Simulation summary

According to EAM (force field), the (1 1 0) surface of Ag7Cu (P4/mmm, tetragonal) (d_slab = 10.1 Å) has an E_surf of 0.96 J m-2.
At the DFT-r2SCAN level, the (0 1 0) surface of SrCuBiS3 (P21/m, monoclinic) (d_slab = 3.9 Å) shows an E_surf of 0.48 J m-2.
According to r2SCAN+D3(BJ)-ATM, the (1 0 0) surface of LaPdGe2Si (I4mm, tetragonal) (d_slab = 11.1 Å) has an E_surf of 1.12 J m-2.
At the r2SCAN+D3(BJ) level, the (110) surface of Heusler TiPd2Sn (Fm-3m) (4.5 Å film) shows an E_surf of 1.65 J m-2.
At the rev-vdW-DF2 level, the (010) surface of Ir2Ni (Immm) (12.9 Å film) (remark: doubtful: it includes the strain energy of another functional's geometry) shows an E_surf of 3.06 J m-2.
According to r2SCAN+D3(BJ)-ATM+SOC, the (100) surface of V5Ge (Cmmm) (6.2 Å film) has an E_surf of 2.88 J m-2.
At the DFT-r2SCAN level, the (1 0 0) surface of CuIrS2 (P21/m, monoclinic) (d_slab = 11.8 Å) (remark: doubtful: it includes the strain energy of another functional's geometry) shows an E_surf of 0.69 J m-2.
According to DFT-PBEsol, the (0 1 0) surface of Zr2CoSi (Pmc21, orthorhombic) (d_slab = 10.6 Å) has an E_surf of 2.16 J m-2.
According to PBEsol+D3(BJ), the (0 1 0) surface of AgZnGaSe3 (Cm, monoclinic) (d_slab = 4.0 Å) (remark: doubtful: it includes the strain energy of another functional's geometry) has an E_surf of 0.58 J m-2.
According to DFT-r2SCAN, the (1 0 0) surface of Co2N (Pnnm, orthorhombic) (d_slab = 6.3 Å) (remark: doubtful: it includes the strain energy of another functional's geometry) has an E_surf of 2.21 J m-2.
At the HISS level, the (0 1 0) surface of SnGeTe2 (Cm, monoclinic) (d_slab = 6.4 Å) (remark: doubtful: it includes the strain energy of another functional's geometry) shows an E_surf of 0.33 J m-2.
According to DFT (LDA), the (001) surface of Ti3VC3 (Cmcm) (4.3 Å film) (remark: doubtful: it includes the strain energy of another functional's geometry) has an E_surf of 2.20 J m-2.